{"compound": "a-HfO2 (6.7 OH/nm²) bearing O-Ru(EtCp)* formed by O-H* + Ru(EtCp)(NC4H4) → O-Ru(EtCp)* + C4H4NH", "system": "H2 adsorbed, cell footprint 1.19 nm²", "method": "optB88-vdW//r2SCAN+rVV10", "remark": "not checked against measurements; one patch of a glass that a learned potential made", "molecular adsorption energy (negative if bound) [eV]": -0.15}
{"compound": "clean Cu(111) surface", "system": "dimethylbis(methylcyclopentadienyl)hafnium adsorbed on a full inhibitor layer of butanethiol (bound by BuSH → C4H9S* + ½ H2; 6.1 per nm²), less one molecule per cell,, cell footprint 1.48 nm²", "method": "r2SCAN+rVV10", "remark": "not checked against measurements", "molecular adsorption energy (negative if bound) [eV]": -0.67}
{"compound": "clean Ru(0001) surface", "system": "bis(ethylcyclopentadienyl)ruthenium adsorbed on a full inhibitor layer of acetone (bound by acetone → C3H5O* + ½ H2; 4.4 per nm²), less one molecule per cell,, cell footprint 1.57 nm²", "method": "r2SCAN+rVV10", "remark": "not checked against measurements", "molecular adsorption energy (negative if bound) [eV]": -1.06}
{"compound": "clean W(110) surface", "system": "MoCl5 adsorbed on a full inhibitor layer of butanethiol (bound by BuSH → C4H9S* + ½ H2; 6.1 per nm²), cell footprint 1.48 nm²", "method": "rev-vdW-DF2//r2SCAN+rVV10", "remark": "not checked against measurements; the adsorbed precursor is ionized, so this holds only at about one per cell", "molecular adsorption energy (negative if bound) [eV]": -1.31}
{"compound": "TiN(111) capped by 1 ML O in the next-layer N positions, with one in three O bearing H", "system": "HfCl4 adsorbed on a full inhibitor layer of 3-hexyne (bound by hexyne + H* → C6H11*; 3.1 per nm²), less one molecule per cell,, cell footprint 1.62 nm²", "method": "optB88-vdW//r2SCAN+rVV10", "remark": "not checked against measurements", "molecular adsorption energy (negative if bound) [eV]": -0.69}
{"compound": "methylated amorphous SiO2 (a model of SiOCH), with 2.8 Si-CH3 and 1.4 OH per nm²", "system": "Co(CO)3(NO) adsorbed on a full inhibitor layer of (dimethylamino)trimethylsilane (bound by SiMe3(NMe2) + H* → SiC3H9* + C2H7N; 0.7 per nm²), 1.45 nm² cell", "method": "HSE06-D3(BJ)//r2SCAN+rVV10", "remark": "not checked against measurements; its electronic state is in doubt; one patch of a glass that a learned potential made; the slab may have a lower form", "molecular adsorption energy (negative if bound) [eV]": -0.57}